{"compound": "cubic mercury telluride", "space_group": "F-43m", "system": "+1.5% equibiaxial strain in (110), other strain components zero", "method": "r2SCAN", "energy relative to the unstrained cell [meV/atom]": 4.370, "mean in-plane stress, positive in tension [GPa]": 1.272}